Calculated properties

Within transition-state theory on r²SCAN+rVV10, the reaction O-H* + Hf(MeCp)2Me2 → O-Hf(MeCp)2Me* + CH4 (Hf(MeCp)2Me2 = dimethylbis(methylcyclopentadienyl)hafnium) at a full inhibitor layer of bis(dimethylamino)dimethylsilane (bound by SiMe2(NMe2)2 + H* → SiC4H12N* + C2H7N; 2.1 per nm²), less one molecule per cell, on amorphous SiO2 surface bearing 4.1 OH groups per nm² (1.45 nm² cell, gas at 10 Pa) (remark: not checked against measurements; one patch of a glass that a learned potential made; the reference layer relaxed to a lower form; the slab has a lower form; with estimated vibrations) is found to have a Arrhenius activation energy of the reaction from the adsorbed state (250 °C) of 0.82 eV, a log10 of the prefactor of the reaction from the adsorbed state in s⁻¹ (250 °C) of 11.9, a log10 of the rate constant of the reaction from the adsorbed state in s⁻¹ (250 °C) of 4.0, a log10 of the reverse rate constant in s⁻¹ (250 °C) of -8.9 and a log10 of the reaction probability per collision (250 °C) of -7.0.